At the hybrid DFT (HSE06) level, a slab model of the (110) surface of MgIrZn (about 9 Å thick, with Al for the outermost Mg) shows a WF of 4.7 eV.

According to DFT (PBEsol), the ordered Hf0.5Zr0.25Ti0.25N(11-20) surface (space group R-3m) (4.7 Å film) has a WF of 3.4 eV.

According to hybrid DFT (HSE06), the Ag3CuAl3(110) surface (space group I4mm) (6.3 Å film) has a WF of 4.4 eV.

According to DFT (r2SCAN), a slab model of the (001) surface of ZrGa2Al3 (about 12 Å thick (on the ordered crystal's own axes), with In for the outermost Al) has a WF of 4.0 eV.

According to TM, a sheet of HfTaS3Se (space group Pm) (2 layers) (remark: doubtful) has a WF of 5.2 eV.

According to DFT (PBEsol), the Au8Zn2Sn(100) surface (space group C2/m) (7.1 Å film) (remark: doubtful) has a WF of 4.9 eV.

According to hybrid DFT (HSE06), the CaAu2AgAl2(11-20) surface (space group P-3m1) (8.9 Å film) has a WF of 4.1 eV.

According to MS-B86bl, the Zr3CoNi2Al3(10-10) surface (space group P-62m) (5.9 Å film) has a WF of 3.4 eV.

According to DFT (LDA), the MoO2(110) surface (space group Fm-3m) (8.7 Å film) (remark: doubtful) has a WF of 4.2 eV. In the lab, MoO2 (P21/c) shows a work function of 5.9 eV (photoemission spectroscopy).

At the DFT (r2SCAN) level, the Hf2AlSi2(100) surface (space group Immm) (7.7 Å film) shows a WF of 4.3 eV.

At the hybrid DFT (HSE06) level, the (001) surface of ScAu2Si (space group Cmcm) (13.9 Å film) shows a WF of 4.8 eV.

At the DFT (LDA) level, the CaLaCo4As4(101) surface (space group P4/mmm) (14.8 Å film) shows a WF of 4.6 eV.